Simulation summary

PBE+D3(BJ) predicts that Al1 B1 N2 in P3m1, no. 156 (remark: doubtful) has a density of states within about 0.4 eV of the Fermi level of 0.244 states/eV per atom.
GGA-PBE gives Si3 Ti3 V2 in P6<sub>3</sub>/mcm, no. 193 (biaxial ε<sub>∥</sub> = +1.5%, (10-10) plane) a density of states within about 0.4 eV of the Fermi level of 0.718 states/eV per atom, an energy relative to the unstrained cell of 5.625 meV/atom and a mean in-plane stress, positive in tension of 4.342 GPa.
GFN1-xTB (tight binding) gives Al1 B5 P6 in Amm2, no. 38 a density of states within about 0.4 eV of the Fermi level of 0.098 states/eV per atom.
LDA gives N2 Nb1 Ti1 in P-6, no. 174 a density of states within about 0.4 eV of the Fermi level of 0.423 states/eV per atom.